DFT results

| Crystal | Case | Method | Remark | Shortest In–O interatomic distance involving the solute [Å] | Shortest In–Cu interatomic distance involving the solute [Å] | Bader charge on the In solute atom [e] | Indium solute atomic volume from Voronoi analysis [Å³] |
|---|---|---|---|---|---|---|---|
| In at the Cu(111)/α-quartz SiO2(0001) coincidence interface with O-terminated SiO2 | most stable site, one solute atom per 0.66 nm², matched at 4:1 surface cells, rotated by 0°, SiO2 strained by 2.8% and 2.8% | r2SCAN meta-GGA | an idealized interface, with no sites tried inside the SiO2 | 2.07 | 2.44 | 1.37 | 13.2 |